{"formula": "H-terminated Ge(111) (one H per surface Ge atom)", "case": "etch step (*Ge)GeH3 + HF(g) → *GeH + GeH3F(g) (HF breaking the last Ge-Ge back bond), computational cell spanning 1.25 nm² in the surface plane", "xc": "RPBE//r2SCAN+rVV10", "remark": "r2SCAN+rVV10 missed its lab check on barriers", "ΔE‡ relative to the adsorbed reactants [eV]": 1.76, "ΔE‡ measured from the separated reactants [eV]": 1.75, "activation energy of the reverse reaction starting from the adsorbed products [eV]": 1.69}
{"formula": "titanium monosilicide", "sg": "Pnma", "case": "Ag impurity, chemical-potential range limited by precipitation of the pure elements or by vacancies forming spontaneously, without other compounds as competing phases", "xc": "optB86b-vdW on r2SCAN geometries", "remark": "the same calculation in r2SCAN missed its lab check", "equilibrium activation energy for diffusion by the Ti vacancy mechanism, relative to its most stable site (Ti-rich limit) [eV]": 8.51, "equilibrium activation energy Q for diffusion via Ti vacancies in the Si-rich limit, measured from its lowest-energy site [eV]": 4.51}
{"formula": "SiH2Cl2 on clean Re(0001)", "case": "coverage 0.95 × 10¹⁴ cm⁻², molecular state", "xc": "rev-vdW-DF2", "remark": "partly dissociated, with a bond stretched by over 18%; at best metastable, as a reacted form is lower in r2SCAN+rVV10", "shortest bond from adsorbate Si to surface Re [Å]": 2.44}
{"formula": "wurtzite GaN", "sg": "P63mc", "case": "interstitial Ag, charge +2, spin 1/2, about Cs symmetry, nucleus: Ga with 4 N at 1.88 to 2.03 Å and 1 Ag at 2.53 Å, 4.24 Å from the atom with the most spin, mean of 2 alike", "xc": "PBEsol on HSE06 geometries", "remark": "the isotropic part lacks core polarization", "gallium-69 contact hyperfine constant [MHz]": -9.22, "dipolar hyperfine coupling T(⁶⁹Ga) (A∥ = A_iso + 2T) [MHz]": 0.60}
{"formula": "the reaction Hf(MeCp)(CH3)* → Hf(MeCp)* + CH3* on Hf/N-terminated HfN(100)", "xc": "harmonic transition-state theory on rev-vdW-DF2", "remark": "this method missed its lab check on barriers", "log10 of the forward rate constant in s⁻¹ at 200 °C": -1.0, "log10 of the forward rate constant in s⁻¹ at 300 °C": 1.4, "log10 of the forward rate constant in s⁻¹ at 400 °C": 3.1, "log10 k_b (s⁻¹ per site, unit coverages) at 300 °C": 7.6}
{"formula": "a bilayer of MoSiGeN4 (N-Ge-N-Mo-N-Si-N from the bottom) on MoSi2N4 sliding from AbBcBbA BcCaCcB to AbBcBbA CaAbAaC stacking", "case": "sites lettered from the bottom, anions in capitals, strained to a common lattice", "xc": "LDA", "remark": "not checked against measurements; the LDA lacks long-range dispersion", "interlayer binding energy (in AbBcBbA BcCaCcB stacking) [meV/Å²]": 9.63}
{"formula": "gaseous KC3H9OSi, the monomer of K4(OSiMe3)4", "case": "from the crystal, s.g. F-43c, 2 f.u./primitive cell", "xc": "rev-vdW-DF2", "dipole moment [D]": 9.90, "smallest harmonic vibrational wavenumber ν̃_min [cm⁻¹]": 37}
{"formula": "ζ-niobium pentoxide", "case": "indium dopant on a niobium site", "xc": "DD-RSH-CAM", "(0/-1) CTL above the VBM [eV]": 1.61, "(0/-1) CTL below the CBM [eV]": 3.21}
{"formula": "gallium phosphide", "case": "missing gallium atom adjacent to a tellurium dopant on a phosphorus site, charge -1, spin 1/2, about Cs symmetry, nucleus: P with 4 Ga at 2.36 to 2.38 Å, 3.79 Å from the atom with the most spin", "xc": "PBEsol on HSE06 geometries", "remark": "the isotropic part lacks core polarization; in a test radical the isotropic part was over 25% off the all-electron value", "isotropic hfcc a(³¹P) [MHz]": 31.4, "anisotropic part of the ³¹P hyperfine tensor, (A∥ − a_iso)/2 [MHz]": 14.4}
{"formula": "polar orthorhombic (Pca21) Hf0.5Zr0.5O2 with Sr on 6.25% of the cation sites and W on 6.25% of the cation sites", "case": "mechanically free, single Hf14Zr14Sr2W2O64 SQS, monodomain, long axis as 1, polarization as 3, sign of P taken from the fluorite reference", "xc": "r²SCAN", "remark": "not checked against measurements", "elastic stiffness C11 [GPa]": 274, "elastic stiffness C22 [GPa]": 357, "elastic stiffness C33 [GPa]": 356, "elastic stiffness C23 [GPa]": 117, "elastic stiffness C13 [GPa]": 82, "elastic stiffness C12 [GPa]": 104}
{"formula": "InN:S (P63mc, [S] = 2.0×10²¹ cm⁻³, 6.25% of N sites)", "case": "periodically repeated neutral dopants, lattice constants fixed at the undoped r2SCAN values, no SOC", "xc": "TASK on r2SCAN geometries", "remark": "the same calculation in HSE06 missed its lab check", "optical effective mass along the c axis (undoped host, rigid bands, same electron concentration) [m_e]": 0.498, "basal-plane (⊥ c) electron conductivity mass of the pristine host under equivalent rigid-band n-type doping [m_e]": 0.539}
{"formula": "MoO2Br2 adsorbed on Mo(321) precovered with 5.4 Al per nm²", "case": "1.11 nm² cell", "xc": "optB88-vdW//rev-vdW-DF2", "remark": "the same calculation in rev-vdW-DF2 missed its lab check on clean surfaces; it may split as it lands", "energy of adsorption (negative = exothermic) [eV]": -5.54}
{"formula": "the reaction SiH3N(CH3)2* → N(CH3)2* + SiH3* on Co/Si-terminated CoSi(100) precovered with 1.3 iPr-amd per nm²", "case": "1.56 nm² cell, iPr-amd: N,N'-diisopropylacetamidinate", "xc": "r2SCAN+rVV10//rev-vdW-DF2", "remark": "the same calculation in rev-vdW-DF2 missed its lab check on clean surfaces' barriers; the program warned about an electronic state; only an estimate, as no saddle converged; the slab's lower magnetic state isn't used", "transition-state energy relative to the gas-phase reactant [eV]": -0.24}
{"formula": "uncovered (111) face of iridium", "case": "band of the antisymmetric Mo-O stretch of O bonded to Ir and Mo (one mode per cell) at the reacting site before the step MoO2Cl* → MoO2* + Cl* (earlier: MoO2Cl2 dissociates at its bond to Cl), cell covering 1.0 square nanometres", "xc": "GGA-PBEsol", "remark": "such values missed their lab check in r2SCAN+rVV10", "harmonic wavenumber [cm⁻¹]": 771}
{"formula": "monoclinic HfO2", "sg": "P21/c", "case": "Sc on Hf's site next to Ti on Hf's site, charge 0, spin 1/2, about C1 symmetry, nucleus: Sc with 7 O at 2.12 to 2.32 Å, part of the defect, 2.19 Å from the atom with the most spin", "xc": "r2SCAN on HSE06 geometries", "remark": "a lower, rearranged state exists", "local spin population from Voronoi analysis [electrons]": -0.010}
{"formula": "β-phase Si3N4 (0001) surface with areal densities of 6.0 NH2/nm² and 6.0 NH/nm²", "case": "band of the antisymmetric N-H stretch of weakly hydrogen-bonded NH2 bonded to Si (5 modes per cell) at the reacting site before the step N-MoF5* + N2H4 → N-MoF4(NHNH2)* + HF (earlier: MoF6 binds at N-H and loses F as HF; one surface proton had also moved), cell covering 1.5 square nanometres", "xc": "rev-vdW-DF2", "average interatomic distance in the bonds that stretch [Å]": 1.020}